Calculated properties

Crystal, Space group, System, Theory, Remark, Result
Sn6AsP2Se6, C2/m, -, OFR2, -, calculated E_gap 0.00 eV
BiSb₃Te₆, Pm, "sheet, 1 layer", DFT (LDA), -, valence band maximum below the vacuum level 5.25 eV
CsRb₂Au₃SbAs, R3m, -, DFT-PBEsol, -, hole conductivity effective mass (directional harmonic mean) 0.499 m_0; isotropic shear modulus μ (Hill approximation) 8.83 GPa; polycrystalline Young's modulus (Hill) 23.12 GPa; highest Gamma-point phonon wavenumber of the calculated cell 218.7 1/cm; alloy formation enthalpy from the R3̄m parent compounds CsRb₂Au₃As₂ and CsRb₂Au₃Sb₂ 2.722 meV/atom; ν_VRH 0.309
TbRh₂B₂C, I4/mmm, "(100) slab, 5.6 Å film", DFT-PBEsol, -, N(E) within ~0.2 eV of EF 1.420 states/eV per atom; spin polarization P close to the Fermi level -73.03 %; maximum atom-resolved spin moment 5.869 Bohr magnetons
Ag₂CdGeTe₄, I4̄, -, DFT-HSE06, -, calculated E_gap 0.86 eV
SrCaGe, F-43m, -, DFT-PBEsol, -, average electron effective mass 0.45 m_0
PtPd₃Ni₄Si₈, Pm, "neutral missing Pd atom (site 1 of 3), 32-atom cell, from the pure elements", DFT (LDA), doubtful: it includes the strain energy of another functional's geometry, E_form 2.62 eV
LiO, P-6m2, "(11-20) surface, 9.3 Å film", HSE12, -, electron affinity 0.91 eV
KIrF₆, R3̄m, "(112̄0) slab, 11.4 Å film", DFT-r2SCAN, -, electron affinity 7.26 eV
Sc₄RhPd₃, P4/mmm, -, DFT-HSE06, -, N(E) within ~0.2 eV of EF 0.469 states/eV per atom
orthorhombic PtSi, Pnma, "Pd substituting for Si, 1 in 16", DFT (LDA), doubtful: it includes the strain energy of another functional's geometry, substitution energy E_sub 0.38 eV
BaAgZn2, R3m, "neutral Zn-on-Ag antisite, 32-atom cell", DFT-r2SCAN, -, mean outward NN displacement Δr around the defect -0.046 angstrom; largest displacement magnitude among host-lattice atoms 0.108 angstrom